| compound | symmetry | case | theory | remark | result | experiment |
|---|---|---|---|---|---|---|
| RbZr5Te8 | C2/m | - | r2SCAN+rVV10 | - | density 6.23 g/cm³; energy above competing phases -10 meV/atom; cohesive energy 4.76 eV/atom; states at Fermi level 0.38 per eV per atom | - |
| Pd3Au7 | C2/m | - | r²SCAN | - | density 16.90 g/cm³; energy above competing phases 5 meV/atom; cohesive energy 3.72 eV/atom; states at Fermi level 0.29 per eV per atom | - |
| Sb2C4O5F12 | C2/c | - | G0W0 with spin-orbit coupling | - | theoretical band gap 8.45 eV | - |
| Cs2HgSnSe4(211) surface | I-42m | - | r²SCAN | - | surface energy 0.26 J/m2 | - |
| ilmenite-type ZnSnO3 | - | - | r²SCAN | - | density 6.76 g/cm³; energy above competing phases 55 meV/atom; cohesive energy 4.37 eV/atom | - |
| dimorphite (As4S3) | - | - | r2SCAN+rVV10 | - | density 3.55 g/cm³; energy above competing phases 16 meV/atom; cohesive energy 3.19 eV/atom | density 3.58 g/cm³ (dimorphite) |
| C16H12N2ClF(012) surface | P-1 | - | r2SCAN+rVV10 | - | surface energy 0.18 J/m2 | - |
| ordered Hf0.8Ti0.2C | R-3m | - | r²SCAN | - | net moment 0.00 μB/atom | - |
| CsPrZnTe3 | Cmcm | - | HSE06+D3 | 4f levels left out | theoretical least direct gap 1.97 eV; theoretical band gap with spin-orbit coupling 1.64 eV | band gap 2.12 eV (orthorhombic, approximate) |
| Fe2TiSi | Fm-3m | (111) surface, no spin | r²SCAN | may be polar | surface energy 3.51 J/m2 | - |
| W2B | I4/mcm | - | PBEsol+DMFT at 600 K with a fixed double counting | - | magnetic ions' share of the states at the poorer edge of the gap by DMFT, taken as 0 if there is no gap or a wide band sets it 0.00 % | - |
| MnZr2Se4 | C2/m | - | r²SCAN | - | volume 22.3 Å³/atom | - |
| ordered Ba0.5Sr0.5F2 | I41/amd | - | r²SCAN | - | energy of formation -4.20 eV/atom | - |
| LiSrSb(013) surface | Pnma | - | r²SCAN | - | surface energy 0.68 J/m2 | - |
| tolovkite (IrSbS) | - | - | r²SCAN | - | net moment 0.00 μB/atom | - |
| ordered Mg0.75Hg0.25Te | P-43m | - | HSE06 | - | theoretical band gap 1.99 eV | - |